DFT results

Compound & Symmetry & System & Theory & Site-averaged Pd 3d5/2 BE (initial-state approximation) [eV] & Span of 3d5/2 core-level energies over all palladium sites without final-state effects [eV] \\
\hline
LiPd7 & Fm-3m, cubic & element: Pd & r²SCAN, initial state alone & 335.10 & 0.17 \\